Calculated properties

LaZn5 (space group Cmmm) by r²SCAN => resistivity times mean free path along worst axis 16.7 ×10⁻¹⁶ Ω m²